First-principles data

With DFT (r2SCAN), we obtain for hexagonal Ti₃S₄ (P6₃/m) (slab: large) (remark: −1.63 eV on another face) a ΔE_OH* (r2SCAN) of -1.90 eV. With DFT (r2SCAN), we obtain for Sc3MgCu8 (P3m1) (remark: −1.51 eV on another face) a ΔE_OH* (r2SCAN) of -2.54 eV. With DFT (r2SCAN), we obtain for the (112) surface of SrCo2GeN (Cmcm) a ΔE_OH* (r2SCAN) of -1.32 eV, a Cl adsorption energy (r2SCAN) of -2.25 eV and an atomic chlorine adsorption energy minus OH adsorption energy from the r²SCAN meta-GGA of -0.93 eV. Calculations on monoclinic OsPdSbTe₃(001) (P2₁) (slab: large) with DFT (r2SCAN) yield a ΔE_OH* (r2SCAN) of 0.47 eV, a ΔE_OOH* (r2SCAN) of 3.61 eV and a ΔEad(OH) − ΔEad(OOH) from DFT with r²SCAN of -3.14 eV. With DFT (r2SCAN), we obtain for tetragonal Ag₂RbSe₂ (I4/mmm) (slab: large) a ΔE_OH* (r2SCAN) of 0.95 eV. With DFT (r2SCAN), we obtain for tetragonal Pd₂RbTe₂(103) (I4/mmm) (slab: large) a ΔE_OH* (r2SCAN) of 0.40 eV, a ΔE_OOH* (r2SCAN) of 3.66 eV and a ΔEad(OH) − ΔEad(OOH) from DFT with r²SCAN of -3.27 eV.